* RbVSe2 (Fddd), neutral Rb vacancy, 32-atom cell: GGA-PBEsol average DOS within approximately ±0.4 eV of the Fermi level 0.560 states/eV per atom, degree of spin polarisation around E_F -18.56 %, total magnetic moment per cell 4.987 μB, largest atomic spin magnetic moment 0.885 μB
* ordered TaW0.5Mo0.5P2 (P-6m2): SevenNet-0 (machine-learned potential) (remark: without LO-TO splitting) highest optical phonon frequency at Γ 359 cm^-1
* (311)-oriented polonium surface (Pm-3m), 11.9 Å film: HSE06 work function Φ 4.7 eV
* GaB2As2Sb (Cm), neutral missing arsenic atom (VAs), 30-atom cell: GGA-PBEsol (remark: doubtful: a label or description may not fit the structure that was computed) average DOS within approximately ±0.4 eV of the Fermi level 0.137 states/eV per atom
* Au2Ag5Zn4 (C2/m): r²SCAN lattice parameter a 9.135 Å, b lattice parameter 4.094 Å, unit cell dimension c 9.661 Å
* NbW5Mo2 (C2/m), neutral missing tungsten atom (VW) (next to 2 Nb and 6 W), 24-atom cell: r²SCAN avg. 1NN radial relaxation around the defect (+ outward, − inward) -0.021 Å, maximum atomic displacement in the host lattice 0.088 Å
* BaMoF6 (R-3): GGA-PBEsol average DOS within approximately ±0.2 eV of the Fermi level 0.981 states/eV per atom, degree of spin polarisation around E_F 100 %, Voigt–Reuss–Hill shear modulus 13.06 GPa, Young's modulus (Voigt–Reuss–Hill average) 33.77 GPa, single-crystal elastic constant C11 45.21 GPa, single-crystal elastic constant C12 9.85 GPa
* YNiAl2 (Cmmm), (100) surface, 6.2 Å film: GGA-PBEsol surface energy 1.6 J/m2
* BiSb5Se9 (P31m): PET-MAD-S 1.6+D3(BJ) (machine-learned potential) Voigt–Reuss–Hill shear modulus 15.90 GPa, Young's modulus (Voigt–Reuss–Hill average) 41.31 GPa, highest zone-center phonon frequency of the computed cell 207.8 cm^-1, Bi2Se3–Sb2Se3 mixing energy (P-3m1 endmembers as reference) -1.556 meV per atom, Poisson's ratio (Hill) 0.299
* Cd3Zn2S5 (Imm2), (100) surface, 5.9 Å film: GGA-PBEsol CBM depth below vacuum 4.0 eV
* La3Y2ScO6 (C2/m): MACE-MPA-0 (machine-learned potential) polycrystalline transverse sound velocity 2.962 km/s, Debye temperature from elastic constants 358.6 K
* (101)-oriented ScMo2Al4 surface (I4/mmm), 12.3 Å film: HSE06 average DOS within approximately ±0.2 eV of the Fermi level 0.307 states/eV per atom